Calculated properties

Calculations on a Zn atom (bonded to 4 O; 3.92 Å from the defect) at interstitial H (charge -1; as a hydroxyl; nearest metals Zn at 2.3 Å, Ga at 2.5 Å, Ga at 3.1 Å, Zn at 3.4 Å and Ga at 3.4 Å) in a-GaZnO (Ga:Zn = 2:1) with r2SCAN meta-GGA (remark: such values missed their lab check; a learned potential made the glass; metals trap two of the electrons) yield a ⁶⁷Zn quadrupolar coupling constant C_Q of 11.6 MHz and an asymmetry parameter of the nuclear quadrupole interaction of 0.69. Calculations on a Zn atom (bonded to 4 O; 2.49 Å from the defect) at interstitial H (charge -1; as a hydroxyl; nearest metals Zn at 2.3 Å, Zn at 2.5 Å, Zn at 2.5 Å, Zn at 2.5 Å and In at 2.8 Å) in amorphous In-Zn oxide (In:Zn = 1:5) with r2SCAN meta-GGA (remark: such values missed their lab check; a learned potential made the glass; it may ionize in a larger cell; metals trap two of the electrons, and in HSE06 such forms are almost never as stable as charge +1; includes a lasting rearrangement of the glass; the sign means little, as η is near 1) yield a ⁶⁷Zn quadrupolar coupling constant C_Q of 26.9 MHz and an asymmetry parameter of the nuclear quadrupole interaction of 0.91. Calculations on a Zn atom (bonded to 4 O; 3.82 Å from the defect) at an O vacancy with one H 2.6 Å away (charge -1; as H on metal; the missing O was bonded to 2 In and 1 Zn; the metals nearest to the vacant site are Zn at 1.7 Å, In at 1.7 Å, In at 1.9 Å, In at 3.2 Å and Zn at 3.7 Å) in a-InZnO (In:Zn = 1:2) with HSE06 on r²SCAN geometries (remark: such values missed their lab check; a learned potential made the glass; metals trap two of the electrons, and in HSE06 such forms are almost never as stable as charge +1) yield a ⁶⁷Zn quadrupolar coupling constant C_Q of -20.9 MHz. With r2SCAN meta-GGA, we obtain for a Zn atom (bonded to 4 O at 1.97 to 2.15 Å) in amorphous In-Zn oxide (In:Zn = 1:1) (defect-free, quenched sample 6) (remark: such values missed their lab check; a learned potential made the glass) a ⁶⁷Zn quadrupolar coupling constant C_Q of 21.6 MHz and an asymmetry parameter of the nuclear quadrupole interaction of 0.82.